Computed values

Crystal  Case  Method  Remark  N solution energy with HF and NH3 as sources and H2O as sink [eV per N]
a free-standing (001) film of 6 cation layers cut from monoclinic (P21/c) Hf0.5Zr0.5O2  Hf and Zr in alternate planes, 2×1 cell, bare, doped with 1 N for O and 1 F for O per 53 Å² cell, dopants in the middle layers  LDA on r2SCAN+rVV10 geometries  not checked against measurements  1.729